Computed values

## aluminum orthoarsenate (AlAsO4) (space group F-43m, #216)
PET-OMAD-S (machine-learned potential) results
longitudinal speed of sound in a polycrystal: 8.014 km/s
transverse speed of sound in a polycrystal: 3.591 km/s
elastic Debye temperature: 440.2 K

## OsSi4As4 (space group P1), on the lattice of OsSi4P4
PBE0+SOC results
calculated smallest direct gap: 3.067 eV

## Rh4As4SeS3 (space group R3)
PET-OMAD-S+D3(BJ) (machine-learned potential) results
formation energy: -0.73 eV per atom

## BaCdMg (space group P-6m2, #187), using the BaMgAg cell parameters
HSE results
lowest optical phonon at the zone centre (negative if imaginary): 77.14 cm⁻¹